Calculated properties

unsupported (112) nanosheet comprising 8 cationic layers of t-HfO2 (P42/nmc), 3 oxygen per 36 Å² of each face exchanged for 2 fluorine apiece, indices for lattice parameters 3.6, 3.6 and 5.2 Å
functional: LDA on r2SCAN+rVV10 geometries
remark: not checked against measurements; it may have no barrier to the lower form; only metastable
E_surf (mean of both faces, relative to the crystal and free HF and H2O at 0 K): -1.0 J/m2
E_form referenced to monoclinic P21/c bulk and free molecular HF and H2O at 0 K: -180.2 meV per cation
size of the vacuum-level shift from one face to the other: 0.04 eV